Simulation summary

## ScAl (space group Pm-3m), Re migration by the vacancy mechanism, on Al's site, paired with a vacancy of Al
DFT (r2SCAN) results
Bader charge of Re in the lowest-energy configuration: -2.70 e
m_Re, lowest-energy state: 0 μ_B
defect relaxation volume in the ground state: -8.1 Å^3
minimum Re-Sc distance in the ground state: 2.82 Å
minimum Re-Al distance in the ground state: 3.21 Å